Computed values

Compound; Space group; Theory; Elastic stiffness c13 [GPa]; Elastic stiffness c33 [GPa]; Elastic stiffness c44 [GPa]
ordered Mg₀.₂₅Cd₀.₂₅Zn₀.₅S; R3m; GGA-PBE; 38.24; 112.2; 20.02